First-principles data

crystal, space group, theory, real relative permittivity (n² − k²) at 633 nm, "optical dielectric constant (imaginary part, 633 nm)"
NiSn2Te2F2, P-4m2, r2SCAN meta-GGA, 8.8, 11
Y5P4Se, Immm, r2SCAN meta-GGA, 9.7, 5.7
LaYRhGe, Amm2, r2SCAN meta-GGA, 3.6, 19
Pd8Au2Te, Immm, r2SCAN meta-GGA, -7.8, 17
NbWIr6, P-6m2, r2SCAN meta-GGA, 19, 31
Sc4CuAu3, R-3m, r2SCAN meta-GGA, -3.3, 6.0
NiRh4Cu, P4/mmm, r2SCAN meta-GGA, -24, 28
CaZnGa2, Cmcm, r2SCAN meta-GGA, -3.2, 29
Ti3FeRh2, Cmmm, r2SCAN meta-GGA, 2.7, 24
Ni7AlSn2As2, I4/mmm, r2SCAN meta-GGA, -7.6, 22
CaPdPt2B, P4/mmm, r2SCAN meta-GGA, 6.5, 21
AgGe3Te4, Pm, r2SCAN+rVV10, 2.0, 38
Ca6Au5In, Cmmm, r2SCAN meta-GGA, -7.5, 4.3
CaCu5-type LaNi5, -, r2SCAN meta-GGA, -6.8, 25
Ta5Mo4, P-3m1, r2SCAN meta-GGA, -0.07, 22
CaAlSi, I41md, r2SCAN meta-GGA, 3.4, 13